Simulation summary

| Crystal | Space group | Theory | Result |
|---|---|---|---|
| ZnGa2Al9 | P4/mmm | r2SCAN meta-GGA | nearest neighbours (Al–Al) 2.80 Å; nearest neighbours (Zn–Al) 2.80 Å; nearest neighbours (Ga–Al) 2.82 Å |
| Ba2Ag5CmS6 | #12 | r2SCAN meta-GGA | nearest neighbours (Ag–S) 2.40 Å; nearest neighbours (Cm–S) 2.82 Å; nearest neighbours (Ba–S) 3.17 Å |
| CdMn2I6 | #12 | r²SCAN+U+rVV10 | nearest neighbours (Mn–I) 2.70 Å; nearest neighbours (Cd–I) 2.89 Å |
| K2AcPaTe4 | #10 | r²SCAN+rVV10 | nearest neighbours (Pa–Te) 3.19 Å; nearest neighbours (Ac–Te) 3.31 Å; nearest neighbours (K–Te) 3.46 Å |
| Cu3Mn(PO4)4 | #6 | r²SCAN+U | nearest neighbours (P–O) 1.52 Å; nearest neighbours (Cu–O) 1.80 Å; nearest neighbours (Mn–O) 1.87 Å |
| Na2PmSmS4 | #10 | r2SCAN meta-GGA | nearest neighbours (Sm–S) 2.81 Å; nearest neighbours (Pm–S) 2.82 Å; nearest neighbours (Na–S) 2.94 Å |
| Sc3SbSe2 | C2/c | r2SCAN meta-GGA | nearest neighbours (Sc–Se) 2.73 Å; nearest neighbours (Sc–Sb) 2.84 Å |
| SrPdPtGa5 | #44 | r2SCAN meta-GGA | nearest neighbours (Pd–Ga) 2.39 Å; nearest neighbours (Pt–Ga) 2.42 Å; nearest neighbours (Sr–Pt) 3.35 Å |